Computed values

a-InGaZnO₄ (cooling rate 270 K/ps), Zn atom (neighbours O at 1.93, 1.94, 1.97 and 2.11 Å; nearest metal Ga at 3.08 Å; 2.49 Å from the defect) at interstitial H (charge +1; as a hydroxyl; nearest metals Zn at 2.5 Å, Zn at 2.5 Å, In at 2.7 Å, Ga at 3.0 Å and Ga at 3.0 Å)
functional: LAK on r2SCAN geometries
remark: such values missed their lab check; a learned potential made the glass
quadrupole coupling C_Q of ⁶⁷Zn: 20.0 MHz
field-gradient asymmetry η: 0.45